Calculated properties

Calculations on an O vacancy with 2 of its neighboring O swapped for 2 N, near the a-HfO2/a-In2O3 interface (d_int = 2.4 Å (in a-In2O3, from interface #1)) with DFT-HSE06 (remark: one site in one model; the glass itself may hold the carrier; a nearby site is lower; a lower state of another sort isn't counted; this method missed its lab check) yield an E(+4/+3) − EV, with EV of amorphous In2O3 of 0.86 eV and an E(+3/+2) − EV, with EV of amorphous In2O3 of 1.53 eV.